According to DFT-PBEsol, the band of the scissor of CH2 bonded to C and O (3 modes per cell) at the reacting site after the step O-H* + Hf(OEt)4 → O-Hf(OEt)3* + EtOH on (101)-oriented alpha-cristobalite SiO2 with 4.9 Q3 Si-OH surface sites per nm² (cell area 1.6 nm²) (remark: not checked against measurements; the product may have lower forms) has an infrared intensity (per cell, field normal to the surface) of 3.5 km/mol. According to r2SCAN+rVV10, the band of the antisymmetric Sn-H stretch of SnH3 bonded to Ge (one mode per cell) at the reacting site after the step SnH4(g) → SnH3* + H* (at neighbouring atoms of two dimers in one row (bare Ge and bare Ge)) on clean, 2×1-reconstructed (001) face of silicon (cell area 2.4 nm²) (remark: not checked against measurements; the product may have lower forms) has an infrared intensity (per cell, field normal to the surface) of 13 km/mol.